DFT results

Task: estimate the r2SCAN+rVV10 result for tetragonal P42/nmc HfO₂ with Zr substituting 50% of the cations (stress-free, one quasi-random Hf16Zr16O64 cell).
Answer: effective coordination number of Zr 6.7, average bond length of Zr 2.153 angstrom, effective coordination number of Hf 6.6, average bond length of Hf 2.142 angstrom, effective coordination number of O 3.3 and average bond length of O 2.147 angstrom